First-principles data

According to r²SCAN-D4//ωB97X-D3(BJ), the gas-phase dissociative ionization e⁻ + ZrCl(NMe2) → Zr(NMe2) + Cl⁺ + 2 e⁻ (remark: not checked against measurements; a ground state's spin is unsure) has a 0 K thermochemical threshold energy of 18.53 eV.
At the PBE0-D3(BJ)//ωB97X-D3(BJ) level, the gas-phase ion-pair formation e⁻ + AlMe3(AsH3) → AlMe3⁻ + AsH3⁺ + e⁻ (remark: not checked against measurements) shows a 0 K thermochemical threshold energy of 10.08 eV.
According to B2GP-PLYP-D3(BJ)//ωB97X-D3(BJ), the reaction AlH$_{2}$(NCO)(g) + e⁻ → AlH(NCO)⁺(g) + H⁻(g) + e⁻ (remark: not checked against measurements) has a 0 K thermochemical threshold energy of 10.27 eV.
At the PBE0-D3(BJ)//ωB97X-D3(BJ) level, the gas-phase dissociative electron attachment e⁻ + ZnCl(OtBu) → ZnCl⁻ + OtBu (remark: not checked against measurements) shows a 0 K thermochemical threshold energy of 1.38 eV.
At the B2GP-PLYP-D3(BJ)//ωB97X-D3(BJ) level, the gas-phase dissociative electron attachment e⁻ + Ir(OAc)2 → Ir(OAc) + OAc⁻ (remark: not checked against measurements; a ground state's spin is unsure) shows a 0 K thermochemical threshold energy of 1.93 eV.
At the ωB97M-V//ωB97X-D3(BJ) level, the reaction FeCl$_{2}$(CO)$_{2}$(g) + e⁻ → FeCl(CO)$_{2}$⁺(g) + Cl⁻(g) + e⁻ (remark: not checked against measurements) shows a 0 K thermochemical threshold energy of 7.59 eV.
At the B2GP-PLYP-D3(BJ)//ωB97X-D3(BJ) level, the gas-phase dissociative electron attachment e⁻ + HMe-amd → CH3NC(CH3)NH⁻ + CH3 (parent molecule: N,N'-dimethylacetamidine) (remark: not checked against measurements) shows a 0 K thermochemical threshold energy of 1.38 eV.
At the ωB97M-V//ωB97X-D3(BJ) level, the gas-phase dissociative ionization e⁻ + SiMe2(OtBu) → SiMe(OtBu) + CH3⁺ + 2 e⁻ (remark: not checked against measurements) shows a 0 K thermochemical threshold energy of 11.83 eV.
According to B2GP-PLYP-D3(BJ)//ωB97X-D3(BJ), the gas-phase ion-pair formation e⁻ + HiPr-amd → (CH3)2CHNHC(CH3)NC(CH3)2⁺ + H⁻ + e⁻ (parent molecule: N,N'-diisopropylacetamidine) (remark: not checked against measurements) has a 0 K thermochemical threshold energy of 7.86 eV.
According to B2GP-PLYP-D3(BJ)//ωB97X-D3(BJ), ion-pair production in the gas phase (e + CH$_{2}$SH → CH$_{2}$⁺ + SH⁻ + e) (parent molecule: sulfanylmethyl radical) (remark: not checked against measurements) has a 0 K thermochemical threshold energy of 11.83 eV.
According to r²SCAN-D4//ωB97X-D3(BJ), the C$_{2}$H$_{4}$⁺ + CoCl$_{2}$ + 2e⁻ fragmentation channel of gas-phase CoCl$_{2}$(C$_{2}$H$_{4}$) under electron impact (remark: not checked against measurements) has a 0 K thermochemical threshold energy of 10.83 eV.
According to ωB97M-V//ωB97X-D3(BJ), dissociative electron capture by gaseous IrOF$_{2}$ to give IrF$_{2}$ + O⁻ (remark: not checked against measurements; unsure, as CCSD(T) disagrees; includes a large, rough spin-orbit shift) has a 0 K thermochemical threshold energy of 2.38 eV.